Simulation summary

## Sc₈Se₃S₄ (space group #12)
r2SCAN results
states at the Fermi level: 0.45 per eV per atom

## Nb₁₂PtGa₃ (space group #47)
r2SCAN results
mean Bader basin volume (Nb): 16.6 Å³
mean Bader basin volume (Pt): 22.8 Å³
mean Bader basin volume (Ga): 17.8 Å³

## MgZrZn₁₀ (space group #47)
r2SCAN results
volume: 15.6 Å³ per atom

## Zr₄ZnSb (space group #124)
r2SCAN results
resistivity times mean free path along worst axis: 17.9 ×10⁻¹⁶ Ω m²